Crystal  Method  Remark  Energy of a form that breaks surface bonds, relative to the lowest intact form [eV]
Mn_2 supported on CH3-passivated Si(111), every top-layer Si atom capped by a single CH3  r2SCAN+rVV10  this method missed its lab check; reactions weren't searched for, so a lower one may exist  -0.38
a 2-atom Fe cluster on monolayer WS2  r2SCAN+rVV10  this method missed its lab check; reactions weren't searched for, so a lower one may exist  -2.07